Crystal	Space group	System	Functional	Remark	Result
GaSBr	Pmmn, No. 59	neutral Br self-interstitial, 24 atoms per supercell, pure elements as reference	r2SCAN+D4	doubtful: it includes the strain energy of another functional's geometry	formation energy E_f 2.58 eV
CoTiGe	P31m, No. 157	-	revTPSS	-	magnetic moment per atom 0.10 μ_B/atom
ScInAlN3	Imm2	-	PET-OMat-S (machine-learned potential)	-	volume 11.1 Å3/atom
Sn3SiGe4	P-43m	neutral Cu interstitial, 32-atom cell, from the pure elements	PET-OMat-S (machine-learned potential)	-	formation energy E_f 1.15 eV
alpha-MgCl2	-	two-dimensional structure, 2 layers thick	DFT (LDA)	-	EA 2.75 eV
WIr3O8	Cmmm	N substituting for O (site 1 of 3), 1 in 16	DFT-PBE	-	energy of substitution 1.53 eV
BAs	P63/mmc	sheet, 1 layer	rev-vdW-DF2	-	EA 4.28 eV
In2GaAl3N6	P3m1	-	HSEsol	-	calculated widest gap in the density of states around EF 3.222 eV; calculated energy of the lowest unoccupied state relative to the highest occupied state 3.222 eV